Crystal	Space group	Case	Functional	Remark	Result	measured
Mg2CrWO6	No. 1	-	r²SCAN+U	-	one-dimensional rms displacement of Mg atoms at 0 K 0.049 Å; one-dimensional rms displacement of Cr atoms at 0 K 0.035 Å; one-dimensional rms displacement of W atoms at 0 K 0.026 Å; one-dimensional rms displacement of O atoms at 0 K 0.052 Å	-
Fr3KCd2F9	No. 164	-	r2SCAN meta-GGA	-	Curie point Tc 79 K	-
Zr2At3Cl3	No. 38	-	r²SCAN+rVV10 shifted to the HSE06 gap	-	α_direct at λ = 589 nm 13 per μm	-
TlCr3S5	No. 12	-	r2SCAN meta-GGA	-	mean-field ordering temperature 247 K; Weiss constant θ 4.8 K; magnon band width 65 meV	TlCr3S5 (phase not stated): Curie-Weiss temperature = -259 K (powder, magnetic susceptibility)
Bi4Te5Se	C2/m	holes	r²SCAN+SOC	The undoped crystal's own electrons and holes change the coefficient by 10 μV/K or more up to 10²¹ per cm³ at 300 K, up to 10²¹ at 600 K and up to 10²¹ at 900 K, and the second set's often at heavier doping and lower temperature too. Those values, of which some even have their sign reversed, hang on the overlap, and on giving electrons and holes the same relaxation time. r2SCAN can close a real gap. HSE06 gives these bands no gap	thermoelectric power at 600 K and a carrier density of 1e+21 cm⁻³ 23 μV K⁻¹	-
W3MoS8	P-6m2	-	HSE06+SOC	-	ratio of c-axis electrical conductivity to relaxation time at 600 K without doping 2.4e-06 ×10¹⁸ per Ω m s	-
Li3Co2Fe2O8	No. 2	-	r²SCAN+U	-	effective electron mass at 19° to the b* axis 9.0 m_0; electron effective mass at 3° from [10−1] 19 m_0	-
TlHg5Cl11	No. 12	hole transport	HSE06+SOC	-	thermoelectric power at 600 K and a carrier density of 1e+21 cm⁻³ 67 μV K⁻¹	-
CaY2Au2	No. 127	197Au Mössbauer spectrum	r2SCAN meta-GGA	-	electric quadrupole splitting at the gold nucleus -1.85 mm/s; Au-site Vzz -16.4 ×10²¹ V/m²; EFG asymmetry (Au) 0.64	-
Ba6IrPd2	No. 58	193Ir Mössbauer spectrum	r2SCAN meta-GGA	-	Ir isomer shift δ (vs. Ir metal) 3.12 mm/s; electric quadrupole splitting at the iridium nucleus 0.71 mm/s; Ir-site Vzz 4.58 ×10²¹ V/m²; EFG asymmetry (Ir) 0.24	-
Ni2RhPt3	P4/mmm	-	r²SCAN+SOC	-	local orbital moment on Ni for spin quantisation along the c axis 0.056 Bohr magnetons; local orbital moment on Rh for spin quantisation along the c axis 0.060 Bohr magnetons; Ni orbital moment for magnetization along [110] 0.020 Bohr magnetons; Rh orbital moment for magnetization along [110] 0.039 Bohr magnetons	-
Mg2Pt2Al	No. 71	-	r2SCAN meta-GGA	-	Pt-site Vzz -35.8 ×10²¹ V/m²; EFG asymmetry (Pt) 0.32	-
Zr2MnFe	No. 123	-	r2SCAN meta-GGA	-	Curie point Tc 763 K; mean-field ordering temperature 1020 K; Weiss constant θ 961 K; magnon band width 386 meV; Dsw 958 meV Å²; exchange stiffness constant Aex 19 pJ/m	-
Na3Cd3OsO8	No. 166	189Os Mössbauer spectrum	r2SCAN meta-GGA	-	Os Mössbauer quadrupole coupling constant e²qQ 10.54 mm/s; Os-site Vzz 14.8 ×10²¹ V/m²; EFG asymmetry (Os) 0.00	-
C16H8BrClF3NO	No. 2	-	r²SCAN+rVV10 shifted to the HSE06 gap	-	Abbe number (νd) 8.2	-
KH3PO3F	P21/c	-	r2SCAN meta-GGA	-	root-mean-square displacement of fluorine atoms along a at 298 K 0.192 Å; root-mean-square displacement of fluorine atoms along b at 298 K 0.233 Å; 298 K rms displacement ⟨u_c²⟩^(1/2) of fluorine atoms 0.213 Å	-
CuAuIn2S4	No. 42	-	r2SCAN meta-GGA	-	one-dimensional rms displacement of Cu atoms at 0 K 0.056 Å; one-dimensional rms displacement of Au atoms at 0 K 0.042 Å; one-dimensional rms displacement of In atoms at 0 K 0.043 Å; one-dimensional rms displacement of S atoms at 0 K 0.053 Å	-
Gd2YMg3Pd2Au	Amm2	197Au Mössbauer spectrum	r2SCAN meta-GGA	-	electric quadrupole splitting at the gold nucleus 0.75 mm/s; Au-site Vzz 7.03 ×10²¹ V/m²; EFG asymmetry (Au) 0.19	-
Fr3Os2O8	No. 166	189Os Mössbauer spectrum	r2SCAN meta-GGA	-	Os Mössbauer quadrupole coupling constant e²qQ 7.47 mm/s; Os-site Vzz 10.5 ×10²¹ V/m²; EFG asymmetry (Os) 0.07	-
BaAg2SiTe2Se2	No. 5	-	r²SCAN+rVV10	-	root-mean-square displacement of silver atoms along a at 298 K 0.215 Å; root-mean-square displacement of silver atoms along b at 298 K 0.159 Å; 298 K rms displacement ⟨u_c²⟩^(1/2) of silver atoms 0.213 Å; root-mean-square displacement of barium atoms along a at 298 K 0.115 Å; root-mean-square displacement of barium atoms along b at 298 K 0.137 Å; 298 K rms displacement ⟨u_c²⟩^(1/2) of barium atoms 0.130 Å	-
Ba2ZnBiP	P21/m	-	HSE06+SOC	-	intrinsic carrier conc. (T = 300 K) 5.9e+13 per cm³	-
AlSiP	No. 156	Ge(P) center, site 1c at 2/3 1/3 0.42	HSE06 hybrid DFT	-	(-/0) thermodynamic transition level above the valence band edge 0.40 eV; (-/0) thermodynamic transition level below the conduction band edge 1.26 eV	-
Sc8RhSn2	No. 71	-	r2SCAN meta-GGA	-	Weiss constant θ 347 K	-
CdI2-type TiCl2	-	-	r²SCAN0	-	formation energy -2.11 eV/atom	formation enthalpy = -123.5 kcal/mol (298 K)